Within DFT (PBEsol), a (100) slab of La₅GaSe₄ [I4/m] (9.6 Å thick film) is found to have a surface energy γ of 0.9 J/m2.